r²SCAN+rVV10 predicts that 4H-SiC(000-1) (top C atoms each bonded to one H) after replacing 12.2 H/nm² with F (lateral cell area of 0.98 nm²) (remark: a rebuilt layer, which a real surface needn't reach; on the hexagonally stacked one of this polytype's two terraces) has a Q_Bader (mean, before modification) of surface Si that ends up bonded to 1 added F of 2.91 e, a mean net atomic charge (Bader) after modification, surface Si with 1 added F neighbors of 3.03 e, an initial mean bond distance to back-bonded C neighbours, intact bonds, for surface Si that takes up 1 added F of 1.873 Å and a mean d(Si–C) of intact back bonds, post-modification, surface Si with 1 added F of 1.879 Å.
r²SCAN+rVV10 predicts that the (0001) face of hexagonal La2O3, initially bare, after each of 7.5 O per nm² is replaced by 2 F (lateral cell area of 1.20 nm²) (remark: a rebuilt layer, which a real surface needn't reach) has a Q_Bader (mean, before modification) of surface La that ends up bonded to 3 added F of 2.08 e, a mean net atomic charge (Bader) after modification, surface La with 3 added F neighbors of 2.18 e, an initial mean bond distance to back-bonded O neighbours, intact bonds, for surface La that takes up 3 added F of 2.407 Å and a mean d(La–O) of intact back bonds, post-modification, surface La with 3 added F of 2.416 Å.